Relaxed structures from a DFT study of these cases:
- a Ga vacancy with added 3 H near the interface of Si3N4 on the polar faces of Al0.25Ga0.75N
- a Ga vacancy near the interface of Si3N4 on the polar faces of Al0.25Ga0.75N

They can include metastable forms and reference structures, such as a clean host or a free molecule. Learned potentials proposed many of the starting structures, and made any amorphous part.

A periodic cell (Al20Ga54H24N146Si50, charge +1, net moment 1 μB), relaxed in HSE06:
294
Lattice="11.4786 0 0 -0.4415 11.4701 0 -0.3003 -0.2072 23.7841" pbc="T T T"
H 7.285 10.325 0.015
N 10.198 1.201 0.469
N 0.038 6.629 0.531
N 9.174 4.406 0.672
N 6.991 1.98 0.797
N 3.832 2.714 0.828
N 0.751 3.521 0.831
N 6.088 5.025 0.76
N 2.124 8.898 0.837
N 10.563 9.679 0.822
N 4.305 11.076 0.767
N 8.305 7.368 0.913
N 5.241 8.038 0.902
N 1.638 0.414 0.961
N 3.1 5.802 0.961
N 7.469 10.421 1.002
Ga 8.744 2.497 1.229
Al 0.406 1.679 1.343
Ga 10.139 7.854 1.319
Al 9.251 10.969 1.304
Ga 6.535 0.275 1.412
Ga 3.367 0.893 1.424
Ga 5.686 3.19 1.387
Ga 2.578 4.091 1.449
Ga 10.951 4.868 1.383
Ga 7.832 5.567 1.429
Al 4.764 6.266 1.443
Ga 1.789 7.048 1.357
Al 0.84 10.186 1.412
Ga 6.984 8.628 1.522
Ga 3.902 9.328 1.482
N 8.79 2.512 3.244
N 9.227 10.933 3.23
N 0.358 1.756 3.261
N 10.963 4.838 3.298
N 10.1 7.834 3.288
N 0.862 10.071 3.326
N 6.524 0.203 3.363
N 3.497 0.953 3.374
N 5.662 3.316 3.35
N 2.575 4.05 3.399
N 7.824 5.537 3.355
N 4.827 6.325 3.368
N 1.735 7.108 3.359
N 6.943 8.608 3.433
N 3.9 9.318 3.41
Ga 1.69 0.451 3.886
Ga 10.099 1.245 3.916
Ga 6.998 2.01 3.914
Ga 9.202 4.281 3.936
Al 3.043 5.824 3.903
Ga 8.318 7.332 3.946
Ga 10.546 9.64 3.903
Ga 7.444 10.427 3.94
Ga 3.905 2.752 3.976
Ga 0.804 3.517 3.952
Al 6.086 5.049 3.961
Ga -0.027 6.595 3.965
Al 5.214 8.073 4
Al 2.146 8.845 3.975
Ga 4.344 11.139 4.022
N 2.999 5.838 5.84
N 1.7 0.465 5.87
N 10.104 1.226 5.875
N 6.992 1.95 5.896
N 3.897 2.747 5.923
N 0.777 3.535 5.913
N 9.253 4.292 5.894
N 6.103 5.033 5.85
N -0.024 6.542 5.92
N 8.318 7.345 5.885
N 5.193 8.123 5.886
N 2.173 8.842 5.88
N 10.541 9.636 5.882
N 7.417 10.443 5.898
N 4.37 11.124 5.981
Ga 10.102 7.835 6.444
Al 6.55 0.206 6.519
Ga 3.459 0.964 6.548
Ga 0.389 1.732 6.541
Ga 8.764 2.491 6.5
Ga 5.67 3.251 6.521
Ga 2.572 4.047 6.508
Al 10.985 4.788 6.508
Ga 7.867 5.542 6.477
Ga 4.773 6.312 6.502
Al 1.725 7.087 6.473
Ga 6.973 8.636 6.485
Al 3.9 9.359 6.511
Ga 0.855 10.147 6.473
Ga 9.209 10.91 6.46
N 6.535 0.21 8.434
N 10.993 4.779 8.411
N 7.812 5.526 8.419
N 1.723 7.099 8.373
N 10.045 7.758 8.382
N 6.94 8.617 8.441
N 3.924 9.326 8.409
N 9.049 11.057 8.4
N 3.434 1.005 8.518
N 0.423 1.695 8.526
N 8.761 2.495 8.451
N 5.634 3.275 8.484
N 2.612 4.006 8.476
N 4.824 6.309 8.468
N 0.953 10.226 8.458
H 10.2 8.698 8.729
H 0.014 9.973 8.748
Ga 9.199 4.308 9.024
Al 6.096 5.019 9.047
Ga -0.018 6.569 9.023
Ga 8.253 7.313 9.014
Al 5.215 8.08 9.024
Ga 10.109 1.272 9.138
Ga 6.981 1.996 9.091
Al 3.905 2.762 9.097
Ga 0.851 3.517 9.129
Ga 3.024 5.809 9.086
Ga 2.181 8.836 9.123
Ga 7.378 10.382 9.121
Ga 4.308 11.132 9.064
Al 1.744 0.492 9.177
H 10.64 10.071 10.498
N 9.198 4.322 10.948
N 6.13 5.005 10.941
N -0.021 6.663 10.94
N 8.35 7.394 10.914
N 5.214 8.087 10.912
N 3.904 2.773 10.998
N 2.96 5.851 11.034
N 4.266 11.049 11.005
N 1.687 0.451 11.091
N 10.067 1.296 11.07
N 7.04 1.985 11.06
N 0.819 3.502 11.126
N 2.175 8.822 11.088
N 7.436 10.416 11.073
Ga 10.969 4.873 11.53
N 10.561 9.815 11.483
Ga 6.457 0.179 11.605
Al 8.782 2.594 11.582
Ga 5.67 3.235 11.634
Ga 7.861 5.624 11.587
Ga 4.782 6.272 11.562
Ga 10.094 7.899 11.618
Ga 6.982 8.594 11.579
Al 3.936 9.265 11.61
Ga 3.482 0.98 11.705
Al 0.358 1.714 11.661
Al 1.669 7.082 11.684
Ga 2.605 4.065 11.787
Ga 9.074 11.089 11.887
Ga 1.014 10.147 11.975
H 0.244 1.496 13.234
H 3.679 1.118 13.285
N 6.1 0.048 13.437
N 8.942 2.949 13.387
N 10.802 5.201 13.453
N 8.078 5.767 13.495
N 5.01 6.105 13.455
N 9.985 7.804 13.501
N 6.978 8.271 13.455
N 1.386 7.173 13.55
N 4.061 8.688 13.558
N 5.571 3.145 13.733
N 2.948 4.286 13.659
N 9.018 0.017 13.844
H 6.54 3.403 13.947
H -0.014 4.533 13.878
Si 9.157 4.569 13.933
N 1.607 9.846 13.851
Si 8.391 7.407 14.019
Si 5.488 7.612 14.05
H 4.265 9.618 13.956
Si -0.217 6.841 14.126
Si 4.548 4.657 14.222
H 0.456 2.648 14.317
Si 2.393 8.342 14.333
H 9.318 10.999 14.405
Si 5.61 1.372 14.476
Si 6.946 11.213 14.515
Si 8.837 1.753 14.595
N 0.557 3.397 15.01
Si 2.176 3.913 15.13
Si 0.906 10.614 15.138
N 7.261 1.408 15.173
N 1.529 0.815 15.39
N 10.678 10.659 15.537
N 9.208 4.318 15.597
N 3.376 2.751 15.706
N 8.46 7.858 15.719
N 4.661 0.483 15.777
N 10.107 1.847 15.775
N 5.686 7.661 15.758
N 6.582 10.186 15.795
N -0.39 6.792 15.871
Si 10.625 3.468 16.033
N 4.698 4.845 15.951
N 2.808 8.048 16.015
Si -0.093 0.816 16.15
Si 3.028 1.194 16.152
H 9.03 5.099 16.214
N 1.943 5.262 16.254
Si 7.031 8.595 16.298
Si 4.533 3.356 16.85
Si 9.802 7.585 16.756
Si 4.374 7.936 16.757
N 1.281 10.024 16.763
Si 5.265 10.874 16.791
H 6.418 2.073 16.939
Si 0.49 5.756 17.014
Si 3.435 5.405 17.061
Si -0.372 10.203 17.161
N 4.238 9.583 17.382
N 11.07 4.221 17.473
Si 2.508 9.164 17.46
N 5.686 2.37 17.587
H 6.811 6.056 17.698
N 2.589 1.369 17.792
N 10.292 8.919 17.793
N -0.146 0.32 17.866
N 9.401 6.433 17.946
N 6.84 0.129 18.037
N 4.052 6.71 17.957
N 7.077 8.776 18.009
N 3.491 4.016 18.062
H 2.031 0.633 18.195
N 0.602 6.755 18.443
H 8.734 2.153 18.553
Si 7.93 5.998 18.654
Si 7.364 10.368 18.736
Si 2.673 2.741 18.802
Si 10.062 3.897 18.913
Si 5.899 1.288 19.017
N 9.652 2.216 18.981
N 8.356 4.435 19.203
Si 10.568 6.519 19.232
N 2.11 8.848 19.191
Si 10.361 0.69 19.281
N 8.974 10.678 19.355
Si 10.104 9.303 19.494
Si 6.499 8.129 19.573
Si 4.272 6.284 19.678
N 4.978 -0.061 19.812
N 1.302 3.037 19.829
Si 1.602 7.27 19.793
N 10.934 4.986 19.936
N 3.819 2.298 19.977
N 5.422 4.911 20.03
N 2.562 5.866 20.129
N 7.496 6.866 20.103
N 4.893 7.931 20.124
N 6.398 2.489 20.23
N 9.894 7.779 20.173
N 6.638 9.758 20.172
Si 7.104 4.06 20.296
N 2.138 0.324 20.357
N -0.027 9.894 20.44
Si 1.717 10.068 20.427
Si 1.128 4.664 20.471
Si 4.895 3.372 20.614
Si 3.77 0.736 20.653
Si 4.783 9.744 20.654
Si 1.128 1.603 20.905
N 10.989 0.937 20.999
H -0.384 10.707 20.955
Si 8.689 7.377 21.321
N 0.694 7.366 21.402
H 0.148 8.226 21.352
N 3.139 9.893 21.52
Si 7.261 10.094 21.768
N 8.374 0.278 22.017
N 7.345 4.327 22.034
N 0.774 4.831 22.183
N 9.542 6.031 22.213
N 8.198 8.744 22.18
H 7.567 0.83 22.324
N 4.066 0.944 22.331
N 4.504 3.647 22.268
N 5.531 10.152 22.256
Si 9.81 1.256 22.37
N 1.666 2.297 22.395
N 10.107 3.035 22.379
H 5.461 6.144 22.394
Si -0.171 6.239 22.488
Si 8.956 4.406 22.683
Si 5.76 4.753 22.787
Si 4.051 10.831 22.8
Si 3.419 2.415 22.89
Si 0.366 3.35 22.89
H 1.892 8.682 23.601
H 10.214 9.454 23.584
H 7.953 7.321 23.687
H 4.966 7.879 23.666

A periodic cell (Al20Ga54H24N146Si50, charge +2), relaxed in HSE06:
294
Lattice="11.4786 0 0 -0.4415 11.4701 0 -0.3003 -0.2072 23.7841" pbc="T T T"
H 7.281 10.316 0.011
N 10.201 1.2 0.462
N 0.039 6.63 0.528
N 9.174 4.406 0.671
N 6.991 1.979 0.801
N 3.832 2.716 0.828
N 0.75 3.523 0.83
N 6.086 5.024 0.759
N 2.127 8.9 0.83
N 10.565 9.68 0.813
N 4.304 11.08 0.764
N 8.302 7.368 0.911
N 5.241 8.039 0.9
N 1.641 0.422 0.98
N 3.094 5.8 0.988
N 7.469 10.419 0.996
Ga 8.745 2.497 1.246
Ga 10.133 7.858 1.328
Al 9.249 10.964 1.311
Ga 6.544 0.269 1.427
Ga 3.385 0.896 1.441
Al 0.389 1.69 1.356
Ga 5.689 3.192 1.402
Ga 10.947 4.87 1.392
Ga 7.835 5.569 1.439
Ga 1.773 7.062 1.373
Al 0.834 10.173 1.418
Ga 2.568 4.071 1.464
Al 4.781 6.272 1.455
Ga 6.987 8.631 1.536
Ga 3.906 9.329 1.488
N 8.795 2.505 3.247
N 9.23 10.93 3.223
N 0.359 1.75 3.262
N 10.964 4.835 3.3
N 10.102 7.832 3.284
N 0.865 10.074 3.319
N 6.531 0.2 3.368
N 3.498 0.951 3.378
N 5.664 3.312 3.355
N 2.577 4.052 3.403
N 7.824 5.533 3.357
N 4.823 6.321 3.367
N 1.739 7.105 3.356
N 6.945 8.608 3.438
N 3.902 9.318 3.409
Ga 1.69 0.448 3.912
Ga 10.098 1.227 3.945
Ga 7.004 2.003 3.936
Ga 9.202 4.275 3.95
Al 3.044 5.824 3.928
Ga 10.542 9.643 3.922
Ga 3.909 2.75 3.991
Ga 0.8 3.513 3.966
Al 6.089 5.046 3.973
Ga -0.032 6.595 3.975
Ga 8.32 7.331 3.958
Al 5.218 8.076 4.011
Al 2.149 8.849 3.984
Ga 7.46 10.426 3.972
Ga 4.353 11.136 4.036
N 2.999 5.835 5.85
N 1.703 0.462 5.876
N 10.106 1.21 5.888
N 6.994 1.946 5.905
N 3.898 2.745 5.93
N 0.78 3.531 5.919
N 9.254 4.284 5.899
N 6.102 5.031 5.856
N -0.021 6.538 5.92
N 8.319 7.339 5.886
N 5.193 8.119 5.89
N 2.175 8.838 5.881
N 10.545 9.631 5.872
N 7.431 10.44 5.913
N 4.374 11.121 5.985
Ga 10.103 7.841 6.45
Al 6.562 0.196 6.538
Ga 8.774 2.475 6.521
Ga 5.676 3.245 6.532
Ga 2.57 4.042 6.521
Al 10.984 4.787 6.514
Ga 7.871 5.54 6.486
Ga 4.776 6.313 6.513
Al 1.722 7.087 6.482
Ga 6.979 8.639 6.499
Al 3.9 9.356 6.519
Ga 0.845 10.141 6.484
Ga 3.461 0.957 6.559
Ga 0.383 1.723 6.558
Ga 9.222 10.897 6.596
N 6.54 0.197 8.444
N 10.992 4.785 8.417
N 7.813 5.523 8.426
N 1.721 7.095 8.382
N 10.043 7.767 8.382
N 6.939 8.618 8.447
N 3.916 9.323 8.416
N 3.438 1.003 8.527
N 0.421 1.695 8.535
N 8.771 2.488 8.464
N 5.634 3.271 8.494
N 2.61 4.004 8.488
N 4.821 6.309 8.479
N 0.947 10.227 8.46
N 9.227 10.887 8.496
H 10.128 8.741 8.675
H -0.029 10.059 8.71
Ga 9.197 4.29 9.018
Al 6.099 5.018 9.041
Ga -0.032 6.586 9.019
Ga 8.256 7.32 9.001
Al 5.222 8.089 9.02
Ga 10.087 1.155 9.106
Ga 6.995 1.979 9.076
Al 3.904 2.755 9.092
Ga 0.834 3.506 9.119
Ga 3.02 5.809 9.083
Ga 2.162 8.844 9.114
Ga 7.494 10.404 9.079
Ga 4.325 11.128 9.056
Al 1.739 0.49 9.168
H 10.575 10.042 10.469
N 6.128 5.005 10.946
N -0.025 6.661 10.944
N 8.346 7.39 10.913
N 5.21 8.08 10.918
N 3.905 2.768 11.008
N 9.194 4.32 10.95
N 4.263 11.044 11.008
N 1.693 0.454 11.1
N 10.068 1.294 11.07
N 7.039 1.978 11.062
N 0.818 3.503 11.134
N 2.96 5.841 11.053
N 2.17 8.814 11.088
N 7.437 10.413 11.067
Ga 10.961 4.874 11.514
Ga 4.786 6.273 11.543
N 10.559 9.806 11.466
Ga 6.466 0.162 11.576
Al 0.347 1.71 11.648
Al 8.788 2.583 11.565
Ga 5.682 3.229 11.598
Ga 7.866 5.625 11.567
Ga 10.088 7.905 11.601
Ga 6.984 8.603 11.556
Al 3.929 9.262 11.591
Ga 3.488 0.965 11.698
Ga 2.604 4.048 11.746
Al 1.661 7.079 11.673
Ga 9.077 11.082 11.849
Ga 0.994 10.143 11.936
H 0.259 1.53 13.238
H 3.734 1.134 13.291
N 6.111 0.025 13.422
N 8.925 2.947 13.384
N 10.781 5.202 13.446
N 6.967 8.272 13.449
N 8.055 5.768 13.494
N 4.997 6.097 13.461
N 9.974 7.795 13.496
N 1.39 7.142 13.559
N 4.049 8.677 13.557
N 2.985 4.255 13.701
N 9.023 0.012 13.839
N 5.582 3.137 13.755
N 1.585 9.824 13.844
H 6.563 3.377 13.94
H -0.04 4.53 13.86
Si 9.139 4.565 13.925
H 4.255 9.612 13.943
Si 8.379 7.409 14.012
Si 5.481 7.624 14.045
Si -0.232 6.832 14.12
Si 4.609 4.642 14.241
H 0.455 2.678 14.303
Si 2.386 8.336 14.328
Si 5.633 1.352 14.436
H 9.325 10.992 14.389
Si 6.957 11.195 14.498
Si 8.837 1.738 14.576
N 0.542 3.418 15.011
Si 0.897 10.604 15.127
N 7.262 1.391 15.164
Si 2.129 3.968 15.17
N 1.533 0.812 15.381
N 10.674 10.665 15.536
N 9.191 4.329 15.596
N 8.453 7.859 15.716
N 4.66 0.515 15.758
N 10.102 1.855 15.77
N 3.314 2.807 15.752
N 5.681 7.657 15.755
N 6.574 10.183 15.79
N -0.396 6.798 15.87
Si 10.601 3.478 16.033
N 4.719 4.847 15.965
N 2.806 8.047 16.018
Si -0.104 0.82 16.137
Si 3.038 1.185 16.115
H 9.017 5.119 16.201
N 1.943 5.297 16.273
Si 7.027 8.594 16.296
Si 9.795 7.592 16.754
Si 4.374 7.95 16.754
N 1.279 10.03 16.756
Si 5.271 10.888 16.78
H 6.419 2.064 16.928
Si 4.563 3.376 16.871
Si 0.469 5.776 17.023
Si 3.442 5.428 17.071
Si -0.372 10.21 17.16
N 4.229 9.603 17.362
N 11.067 4.23 17.471
Si 2.502 9.173 17.458
N 5.688 2.361 17.58
H 6.813 6.058 17.696
N 2.585 1.382 17.764
N 10.291 8.926 17.79
N -0.13 0.333 17.863
N 6.838 0.134 18.031
N 9.402 6.441 17.95
N 4.064 6.724 17.961
N 7.07 8.778 18.008
H 1.869 0.725 18.06
N 3.494 4.02 18.055
N 0.597 6.765 18.449
H 8.735 2.159 18.55
Si 7.93 6.003 18.655
Si 7.364 10.371 18.732
Si 2.675 2.741 18.807
Si 10.06 3.903 18.912
Si 5.9 1.285 19.025
N 9.655 2.222 18.973
N 8.359 4.44 19.202
Si 10.564 6.529 19.241
N 2.112 8.853 19.184
Si 10.362 0.698 19.28
N 8.975 10.688 19.342
Si 10.102 9.31 19.491
Si 6.503 8.136 19.576
Si 4.279 6.297 19.686
N 4.983 -0.062 19.808
N 1.313 3.042 19.83
Si 1.601 7.277 19.794
N 3.842 2.292 19.95
N 10.941 4.989 19.934
N 5.42 4.911 20.016
N 2.565 5.87 20.119
N 7.495 6.868 20.104
N 4.895 7.939 20.128
N 6.404 2.493 20.225
N 9.891 7.789 20.178
N 6.642 9.765 20.171
N 2.14 0.336 20.331
Si 7.112 4.062 20.298
N -0.025 9.901 20.431
Si 1.717 10.077 20.414
Si 1.133 4.672 20.473
Si 3.772 0.732 20.648
Si 4.901 3.373 20.613
Si 4.785 9.749 20.656
Si 1.126 1.603 20.904
N 10.99 0.941 20.994
H -0.384 10.71 20.952
Si 8.688 7.383 21.327
N 0.695 7.368 21.398
H 0.153 8.229 21.352
N 3.136 9.908 21.51
Si 7.262 10.102 21.771
N 8.372 0.287 22.009
N 7.343 4.329 22.032
N 0.781 4.833 22.185
N 9.545 6.031 22.207
N 8.196 8.751 22.177
H 7.564 0.84 22.311
N 4.065 0.95 22.323
N 4.498 3.651 22.261
N 5.529 10.158 22.252
Si 9.808 1.259 22.377
N 1.663 2.292 22.396
N 10.109 3.039 22.374
H 5.455 6.139 22.387
Si -0.17 6.242 22.494
Si 8.956 4.407 22.687
Si 5.761 4.752 22.793
Si 4.052 10.838 22.802
Si 3.42 2.416 22.894
Si 0.362 3.351 22.892
H 1.895 8.678 23.595
H 10.21 9.45 23.576
H 7.946 7.321 23.687
H 4.973 7.883 23.666
